{"formula": "S1 Zn1", "sg": "F-43m", "case": "selenium replacing sulfur at the intrinsic stacking fault on the (111) plane, charge 0", "xc": "DFT (r2SCAN)", "Bader charge of Se at the site nearest the fault plane [e]": -0.85, "nearest-neighbour distance of Se at the site closest to the fault plane [angstrom]": 2.426, "Q_Bader(Se), far from the fault [e]": -0.85, "distance between Se and its closest neighboring atom, far from the fault [angstrom]": 2.423, "relaxation volume at a bulk-like site far from the fault plane [Å3]": 5.9}
{"formula": "amorphous HfO2 with 6.7 OH per nm²", "case": "Se atom (bonded to 2 H, and to Hf of the surface) of intact adsorbed H2Se, coverage 0.84 per nm²", "xc": "r2SCAN on r2SCAN+rVV10 geometries", "remark": "one small patch, and a learned potential made the glass", "Bader charge on Se in the ground state [e]": 0.10, "Q_Bader of Se (final state, incl. core-hole charge) [e]": 0.21, "gain in QTAIM electron population of the adsorbate due to the core hole (exaggerates the charge transfer)": 0.20}